Calculated properties

When the F-Mo pair (F_i–Mo_In) in bixbyite In2O3 (charge +1, spin 1/2, on the In site with 6 O at a mean 2.19 Å, about C1 symmetry, nucleus: In with 6 O at 2.12 to 2.25 Å, 3.37 Å from the atom with the most spin) is calculated with PBEsol on HSE06 geometries (remark: the isotropic part lacks core polarization), the Fermi contact hyperfine parameter a of ¹¹⁵In is 133 MHz and the axial hyperfine parameter b for indium-115 (with A∥ = a + 2b) is 2.41 MHz.
We ran HSE06 hybrid DFT on a substitutional Ge impurity at the P site in indium phosphide InP (charge 0, spin 1/2, about C1 symmetry, nucleus: In with 3 P at 2.56 to 2.57 Å and 1 Ge at 2.57 Å, 2.57 Å from the atom with the most spin) (remark: sensitive to the k-mesh; the isotropic part lacks core polarization) and found that its Fermi contact hyperfine parameter a of ¹¹⁵In is -99.7 MHz and its axial hyperfine parameter b for indium-115 (with A∥ = a + 2b) is -1.40 MHz.